{"compound": "silicon nitride", "system": "primary N recoil, β-Si3N4 structure, off the threefold axes, bonded to 3 Si, 182-atom cell at 0 K, kicked along [0.21 -0.78 0.57 1], 27° from pointing at a bonded neighbour, on a line that passes 0.8 Å from the Si atom 1.5 Å ahead, one trajectory after a recoil of 24.8 eV", "method": "RPBE on r2SCAN geometries", "remark": "not checked against measurements", "excess energy of the relaxed damaged cell over the undamaged cell [eV]": 9.17}